Simulation summary

MoFe3 (space group P4/mmm); r²SCAN; average QTAIM atomic volume of Mo: 14.9 Å3; average QTAIM atomic volume of Fe: 11.8 Å3
La<sub>6</sub>MnSb<sub>15</sub> (space group Imm2); r²SCAN+rVV10; Fermi-level density of states: 0.29 per eV per atom
AuNbS<sub>3</sub> (space group P2<sub>1</sub>/m); r²SCAN+rVV10; nearest-neighbour bond length d(Au–S): 2.29 Å; nearest-neighbour bond length d(Nb–S): 2.48 Å
Y<sub>8</sub>PtSe<sub>3</sub>S<sub>4</sub> (space group R-3m); r²SCAN; unscreened plasma energy of the conduction electrons: 2.67 eV; minimum principal-axis bare plasma energy ħω_p,min: 2.27 eV; energy of the lowest plasmon mode: 16.86 eV; plasmonic quality factor −ε<sub>1</sub>/ε<sub>2</sub> at 633 nm: 0.32; α<sub>s</sub> (opaque sample): 49 %; T<sub>lum</sub> (film thickness 10 nm): 54 %
K₂Li₂CeSe₄ (space group C2/m); r²SCAN+rVV10; elastic shear modulus: 17.5 GPa; Young's modulus: 44.2 GPa; Poisson ratio (ν): 0.27; density: 3.89 g cm⁻³; bulk modulus B: 31.1 GPa; universal elastic anisotropy index: 0.62
AgNiCo<sub>3</sub>O<sub>8</sub> (space group C2/m); r²SCAN+U; elastic shear modulus: 40.4 GPa; Young's modulus: 106 GPa; Poisson ratio (ν): 0.32; density: 5.26 g cm⁻³; bulk modulus B: 80.7 GPa; universal elastic anisotropy index: 6.2
Hf<sub>8</sub>C<sub>3</sub>P<sub>2</sub>N<sub>3</sub> (space group P-3m1); r²SCAN; wavelength of the dip in R(λ): 720 nm; reflectivity at the dip: 57 %
Cs2Hg2Te2S (space group C2/m); r²SCAN+rVV10; V/N: 37.1 Å³ per atom
Rb<sub>2</sub>BaU<sub>2</sub>S<sub>7</sub> (space group I4/mmm); r²SCAN+rVV10; magnetic moment: 0.00 Bohr magnetons per atom
Ni<sub>2</sub>Cu<sub>2</sub>Zn<sub>3</sub> (space group Cmmm); r²SCAN; unscreened plasma energy of the conduction electrons: 6.43 eV; minimum principal-axis bare plasma energy ħω_p,min: 5.46 eV; energy of the lowest plasmon mode: 12.66 eV; plasmonic quality factor −ε<sub>1</sub>/ε<sub>2</sub> at 633 nm: 0.59; α<sub>s</sub> (opaque sample): 33 %; T<sub>lum</sub> (film thickness 10 nm): 30 %
anilite Cu<sub>7</sub>S<sub>4</sub>; r²SCAN; stiffness matrix element C<sub>44</sub>: 8.8 GPa; stiffness matrix element C<sub>55</sub>: 36.2 GPa; stiffness matrix element C<sub>66</sub>: 11.5 GPa
Hf<sub>3</sub>Fe<sub>2</sub>Au (space group P4/mmm); r²SCAN; mean net atomic charge of Hf from Bader analysis: 1.33 e; mean net atomic charge of Fe from Bader analysis: -1.27 e; mean net atomic charge of Au from Bader analysis: -1.46 e
NiCoTe<sub>2</sub> (space group Ibam); r²SCAN (remark: With all its spins parallel, the crystal lies 9.7 meV per spin above this order in r2SCAN+rVV10, which is far less than in the model. So its spins don't follow the model, and none of these values can be relied on); average cobalt spin moment with its induced spin polarisation included: 2.11 Bohr magnetons
Ni<sub>2</sub>MnSe<sub>4</sub> (space group C2/m); r²SCAN; elastic shear modulus: 30.6 GPa; Young's modulus: 79.6 GPa; Poisson ratio (ν): 0.30; density: 6.34 g cm⁻³; bulk modulus B: 63.9 GPa; universal elastic anisotropy index: 0.31
Sr<sub>4</sub>YMg<sub>5</sub> (space group P4/mmm); r²SCAN; Y magnetic moment: 0.12 Bohr magnetons
Ba<sub>2</sub>MgNpO<sub>6</sub> (space group Fm-3m); r²SCAN; nearest-neighbour bond length d(Np–O): 2.07 Å; nearest-neighbour bond length d(Mg–O): 2.11 Å; nearest-neighbour bond length d(Ba–O): 2.95 Å